At the r2SCAN+D3(BJ) level, PbSiGe₂ [P3m1] (-3% biaxial strain in the (11-20) plane) shows a near-Fermi-level density of states (DOS, window half-width ≈ 0.2 eV) of 0.149 states/eV per atom. According to r2SCAN meta-GGA, In [I4/mmm] has a near-Fermi-level density of states (DOS, window half-width ≈ 0.2 eV) of 0.431 states/eV per atom, an average Fermi velocity of 15.90 10⁵ m/s, an elastic stiffness constant C11 of 44.51 GPa, an elastic stiffness constant C12 of 40.19 GPa, an elastic stiffness constant C13 of 39.53 GPa and an elastic stiffness constant C33 of 49.82 GPa. As measured, it has a C11 of 45.1 GPa (bct, single crystal, 300 K), a C12 of 40 GPa (single crystal), a C13 of 41.5 GPa (body-centered tetragonal, single crystal, 298 K, adiabatic) and a C33 of 44.4 GPa (single crystal, 293 K).